DFT results

- ordered Cd0.5Hg0.5O (P4/nmm), SL with (m, n) = (2, 2): GGA-PBEsol (remark: doubtful) DOS near E_F (about ±0.4 eV) 0.121 states/eV per atom
- NbTaZr2C2N2 (Pm), SL with (m, n) = (1, 1): GGA-PBE DOS near E_F (about ±0.4 eV) 0.312 states/eV per atom
- RuZrPbSnO6 (R3m), SL with (m, n) = (1, 1): r²SCAN DOS near E_F (about ±0.4 eV) 0.251 states/eV per atom, spin polarization P close to the Fermi level -96.54 %, maximum site-projected spin moment 1.460 μ_B
- CrZrCN (P3m1): r²SCAN DOS near E_F (about ±0.4 eV) 0.520 states/eV per atom, spin polarization P close to the Fermi level 49.40 %, maximum site-projected spin moment 1.980 μ_B